DFT results

isolated Mn adatom at the B-type step (triangular microfacet) on Os(0001) by DFT (PBEsol) (remark: the same calculation in r2SCAN+rVV10 missed its lab check on barriers) → E_d on the upper terrace (hop mechanism) 0.259 eV, migration barrier along the step bottom, by hopping 0.373 eV, E_a for step descent by hopping (initial state at the upper step edge) 0.564 eV, saddle-point energy for hopping down the step relative to the terrace-diffusion saddle point 0.403 eV
interstitial H near the interface of SiO2 on Si(001) under 1.5% biaxial compression, 1.4 Å into the amorphous SiO2 from interface 1, bonded to 1 Si at charge +1, bonded to 1 O at charge -1 by HSE06 hybrid DFT (remark: one site in one model; one charge is only metastable; its rebonding leaves an atom further out short of a bond; the H stays a proton, with its electrons on the stack's own atoms; this method missed its lab check; includes rebonding) → defect level for the vertical transition from charge 0 to +1, measured from the silicon valence band edge 0.18 eV, reorganization energy in the final charge state, q = 0 → +1 1.28 eV, configuration-coordinate difference ΔQ between the +1 and 0 charge states 11.5 amu^½ Å
MoP (P-6m2), interstitial Cl, most stable site, Cl next to 3 Mo and 6 P, Cl taken from HCl with release of H2 by RPBE on rescaled r2SCAN geometries (remark: not checked against measurements) → E_sol (no ZPE) 7.53 eV, solution energy with zero-point vibrational energy (ZPVE) evaluated at the r2SCAN level 7.56 eV
non-crystalline ZnSnO3, reaction Zn-O + H2 → Zn-H + H-O of one molecule with one Zn-O bond, at one 2.07 Å bond of the attacked ZnO4 unit, selected for low transition-state energy, the leaving O bound to 3 Zn and 1 Sn at 97°, 111° and 125° from the bond by r2SCAN+rVV10 (remark: barely checked against measurements; a learned potential made the glass; other bonds change too; probably about 0.2 eV too low, to judge by coupled cluster on molecules; the search is unsure in glasses with a metal; reducing the cations instead may be far more favourable) → reaction barrier measured from the molecule's most stable state beside the bond 0.34 eV